DFT results

With r2SCAN, for one domain at 0 K, we obtain for K$_{2}$AgNbO$_{4}$ [Amm2] an absolute c-axis piezoelectric strain coefficient d$_{33}$ of 21.3 pC/N.